With HSE06 on r2SCAN geometries, we obtain for an O atom (neighbours Zn at 1.93 Å (which has 4 O), Zn at 1.97 Å (4 O), Zn at 1.98 Å (4 O), In at 2.40 Å (5 O); 3.06 Å from the defect) at an O vacancy (charge 0; the missing O was bonded to 3 In and 1 Zn; nearest metals Zn at 1.7 Å, In at 2.0 Å, In at 2.2 Å, In at 2.8 Å and Zn at 3.0 Å) in amorphous mixed oxide of indium, gallium and zinc in the atomic proportions 5:1:3 (remark: such values missed their lab check; a learned potential made the glass; it may ionize in a larger cell) a quadrupole coupling C_Q of ¹⁷O of 5.56 MHz and a field-gradient asymmetry η of 0.48.

Calculations on an O atom (bonded to 1 Ga and 3 Zn; 3.11 Å from the defect) at an O vacancy holding one H (charge -1; as H on metal; the missing O was bonded to 1 Ga and 2 Zn; nearest metals Ga at 1.5 Å, Zn at 1.5 Å, Zn at 1.9 Å, Zn at 3.1 Å and Zn at 3.2 Å) in a-GaZnO (Ga:Zn = 1:5) with LAK on r2SCAN geometries (remark: such values missed their lab check; a learned potential made the glass; it may ionize in a larger cell; metals trap two of the electrons, and in HSE06 such forms are almost never as stable as charge +1) yield a quadrupole coupling C_Q of ¹⁷O of 1.96 MHz.

With LAK on r2SCAN geometries, we obtain for an O atom (bonded to 2 In and 2 Zn; 3.89 Å from the defect) at interstitial H (charge -1; as a hydroxyl; nearest metals Zn at 2.4 Å, Zn at 2.4 Å, In at 2.6 Å, Zn at 2.7 Å and In at 2.9 Å) in a-InZnO (In:Zn = 1:5) (remark: such values missed their lab check; a learned potential made the glass; it may ionize in a larger cell; metals trap two of the electrons, and in HSE06 such forms are almost never as stable as charge +1) a quadrupole coupling C_Q of ¹⁷O of 4.51 MHz.

Calculations on an O atom (bonded to 2 Ga and 1 Zn at 1.84 to 1.91 Å) in a-GaZnO (Ga:Zn = 1:1) (pristine, quenched model 5) with r2SCAN (remark: such values missed their lab check; a learned potential made the glass) yield a quadrupole coupling C_Q of ¹⁷O of 5.97 MHz and a field-gradient asymmetry η of 0.12.

With LAK on r2SCAN geometries, we obtain for an O atom (bonded to 1 In and 3 Ga; to 3 Ga without the defect; 2.74 Å from the defect) at interstitial H (charge -1; as H on metal; nearest metals Ga at 1.5 Å, Ga at 2.7 Å, Ga at 2.8 Å, Ga at 2.9 Å and Ga at 3.1 Å) in a-InGaO (In:Ga = 1:5) (remark: such values missed their lab check; a learned potential made the glass; usually not the lowest form at this charge) a quadrupole coupling C_Q of ¹⁷O of 2.84 MHz.

Calculations on an O atom (bonded to 4 Zn at 1.96 to 2.04 Å) in amorphous In-Ga-Zn oxide (In:Ga:Zn = 5:1:6) (defect-free, quenched sample 6) with r2SCAN (remark: such values missed their lab check; a learned potential made the glass) yield a quadrupole coupling C_Q of ¹⁷O of -2.47 MHz and a field-gradient asymmetry η of 0.80.

Calculations on an O atom (of a hydroxyl; neighbours Zn at 1.97 Å (which has 4 O), Zn at 2.06 Å (4 O), Ga at 2.10 Å (5 O); H at 0.984 Å; 0.98 Å from the defect) at interstitial H (charge +1; as a hydroxyl; nearest metals Zn at 2.3 Å, Zn at 2.5 Å, Ga at 2.7 Å, Ga at 3.0 Å and In at 3.0 Å) in amorphous InGaZnO4 quenched at 270 K/ps with HSE06 on r2SCAN geometries (remark: such values missed their lab check; a learned potential made the glass; the sign means little, as η is near 1) yield a quadrupole coupling C_Q of ¹⁷O of -4.38 MHz and a field-gradient asymmetry η of 0.92.

Calculations on an O atom (bonded to 2 In and 1 Ga at 1.86 to 2.28 Å) in a-InGaO (In:Ga = 2:1) (pristine, quenched model 5) with r2SCAN (remark: such values missed their lab check; a learned potential made the glass) yield a quadrupole coupling C_Q of ¹⁷O of 4.62 MHz and a field-gradient asymmetry η of 0.19.

With r2SCAN, we obtain for an O atom (bonded to 3 In and 1 Ga; 3.99 Å from the defect) at interstitial H (charge +1; as a hydroxyl; nearest metals In at 2.5 Å, Ga at 2.6 Å, Zn at 2.6 Å, In at 2.6 Å and In at 2.7 Å) in amorphous mixed oxide of indium, gallium and zinc in the atomic proportions 3:1:1 (remark: such values missed their lab check; a learned potential made the glass) a quadrupole coupling C_Q of ¹⁷O of 1.48 MHz and a field-gradient asymmetry η of 0.57.

Calculations on an O atom (bonded to 1 In, 2 Ga and 1 Zn at 1.99 to 2.09 Å) in amorphous mixed oxide of indium, gallium and zinc in the atomic proportions 3:2:1 (pristine, quenched model 8) with r2SCAN (remark: such values missed their lab check; a learned potential made the glass) yield a quadrupole coupling C_Q of ¹⁷O of -2.21 MHz and a field-gradient asymmetry η of 0.32.

With HSE06 on r2SCAN geometries, we obtain for an O atom (bonded to 2 In and 2 Zn at 1.90 to 2.25 Å) in a-InZnO (In:Zn = 2:1) (pristine, quenched model 7) (remark: such values missed their lab check; a learned potential made the glass) a quadrupole coupling C_Q of ¹⁷O of 1.85 MHz.

Calculations on an O atom (bonded to 1 Ga and 3 Zn; 3.08 Å from the defect) at interstitial H (charge +1; as a hydroxyl; nearest metals Zn at 2.5 Å, Zn at 2.5 Å, Zn at 2.5 Å, Zn at 2.8 Å and Zn at 2.8 Å) in a-GaZnO (Ga:Zn = 1:2) with HSE06 on r2SCAN geometries (remark: such values missed their lab check; a learned potential made the glass) yield a quadrupole coupling C_Q of ¹⁷O of -2.66 MHz.

With r2SCAN, we obtain for an O atom (bonded to 3 In at 2.10 to 2.11 Å) in In2O3 with an amorphous structure (pristine, quenched model 5) (remark: such values missed their lab check; a learned potential made the glass) a quadrupole coupling C_Q of ¹⁷O of 4.76 MHz and a field-gradient asymmetry η of 0.58.

Calculations on an O atom (bonded to 4 In; 3.68 Å from the defect) at interstitial H (charge -1; as H on metal; nearest metals In at 1.9 Å, In at 2.2 Å, Ga at 2.9 Å, Zn at 2.9 Å and In at 3.1 Å) in amorphous In-Ga-Zn oxide (In:Ga:Zn = 10:1:1) with r2SCAN (remark: such values missed their lab check; a learned potential made the glass; usually not the lowest form at this charge) yield a quadrupole coupling C_Q of ¹⁷O of 1.00 MHz and a field-gradient asymmetry η of 0.72.

Calculations on an O atom (bonded to 2 In and 2 Zn; 3.42 Å from the defect) at interstitial H (charge -1; as a hydroxyl; nearest metals Zn at 2.5 Å, Zn at 2.6 Å, Zn at 2.6 Å, In at 2.7 Å and In at 2.7 Å) in a-InZnO (In:Zn = 1:2) with HSE06 on r2SCAN geometries (remark: such values missed their lab check; a learned potential made the glass; it may ionize in a larger cell; metals trap two of the electrons, and in HSE06 such forms are almost never as stable as charge +1; includes a lasting rearrangement of the glass) yield a quadrupole coupling C_Q of ¹⁷O of 1.32 MHz.

With HSE06 on r2SCAN geometries, we obtain for an O atom (bonded to 3 Ga at 1.88 to 1.90 Å) in amorphous mixed oxide of indium, gallium and zinc in the atomic proportions 1:4:1 (pristine, quenched model 6) (remark: such values missed their lab check; a learned potential made the glass) a quadrupole coupling C_Q of ¹⁷O of 6.43 MHz.

With r2SCAN, we obtain for an O atom (bonded to 3 Ga at 1.82 to 1.99 Å) in a-GaZnO (Ga:Zn = 5:1) (pristine, quenched model 4) (remark: such values missed their lab check; a learned potential made the glass) a quadrupole coupling C_Q of ¹⁷O of 4.88 MHz and a field-gradient asymmetry η of 0.47.

With r2SCAN, we obtain for an O atom (bonded to 1 In and 2 Ga; 3.77 Å from the defect) at interstitial H (charge -1; as a hydroxyl; nearest metals Ga at 2.3 Å, Ga at 2.4 Å, In at 2.7 Å, In at 2.8 Å and In at 3.0 Å) in amorphous mixed oxide of indium, gallium and zinc in the atomic proportions 2:3:1 (remark: such values missed their lab check; a learned potential made the glass; metals trap two of the electrons, and in HSE06 such forms are almost never as stable as charge +1; includes a lasting rearrangement of the glass) a quadrupole coupling C_Q of ¹⁷O of 4.21 MHz and a field-gradient asymmetry η of 0.86.

Calculations on an O atom (bonded to 2 In and 2 Zn; 2.65 Å from the defect) at an O vacancy (charge 0; the missing O was bonded to 2 In and 2 Zn; nearest metals In at 1.5 Å, In at 2.0 Å, Zn at 2.5 Å, Zn at 2.9 Å and Zn at 3.0 Å) in a-InZnO (In:Zn = 1:3) with r2SCAN (remark: such values missed their lab check; a learned potential made the glass; includes a lasting rearrangement of the glass) yield a quadrupole coupling C_Q of ¹⁷O of 2.25 MHz and a field-gradient asymmetry η of 0.29.

With r2SCAN, we obtain for an O atom (bonded to 2 Ga; to 2 Ga and 1 Zn without the defect; 1.78 Å from the defect) at interstitial H (charge +1; as a hydroxyl; nearest metals Ga at 2.4 Å, Ga at 2.4 Å, Ga at 2.6 Å, Ga at 2.9 Å and Ga at 2.9 Å) in a-GaZnO (Ga:Zn = 2:1) (remark: such values missed their lab check; a learned potential made the glass; includes a lasting rearrangement of the glass) a quadrupole coupling C_Q of ¹⁷O of 4.69 MHz and a field-gradient asymmetry η of 0.72.

With HSE06 on r2SCAN geometries, we obtain for an O atom (bonded to 4 In; 3.45 Å from the defect) at an O vacancy holding one H (charge +1; as H on metal; the missing O was bonded to 3 In; nearest metals In at 1.9 Å, In at 2.0 Å, In at 2.1 Å, Zn at 3.5 Å and In at 3.5 Å) in a-InZnO (In:Zn = 5:1) (remark: such values missed their lab check; a learned potential made the glass) a quadrupole coupling C_Q of ¹⁷O of 3.37 MHz.

Calculations on an O atom (bonded to 1 In and 3 Zn at 1.93 to 2.13 Å) in amorphous mixed oxide of indium, gallium and zinc in the atomic proportions 1:1:2 (pristine, quenched model 7) with r2SCAN (remark: such values missed their lab check; a learned potential made the glass) yield a quadrupole coupling C_Q of ¹⁷O of 2.07 MHz and a field-gradient asymmetry η of 0.47.

Calculations on an O atom (bonded to 2 Ga and 1 Zn at 1.82 to 2.09 Å) in amorphous mixed oxide of indium, gallium and zinc in the atomic proportions 2:1:3 (pristine, quenched model 7) with r2SCAN (remark: such values missed their lab check; a learned potential made the glass) yield a quadrupole coupling C_Q of ¹⁷O of 5.49 MHz and a field-gradient asymmetry η of 0.73.

Calculations on an O atom (bonded to 3 In and 1 Ga at 2.00 to 2.40 Å) in amorphous mixed oxide of indium, gallium and zinc in the atomic proportions 2:1:2 (pristine, quenched model 7) with HSE06 on r2SCAN geometries (remark: such values missed their lab check; a learned potential made the glass) yield a quadrupole coupling C_Q of ¹⁷O of 2.33 MHz.